First-principles data

Q: What does HSEsol give for Ca3Ni7Si2 (R-3m)?
A: The theoretical band gap is 0.00 eV.

Q: What does SCAN give for NbAl2 (P2/m)?
A: The theoretical band gap is 0.00 eV.

Q: What does r2SCAN+rVV10 give for SrNi2Ga2 (I4/mmm, tetragonal)?
A: The theoretical band gap is 0.00 eV.

Task: estimate the HSE result for the (010) surface of La3Pd3Ge (Imm2) (8.6 Å film).
Answer: theoretical band gap 0.00 eV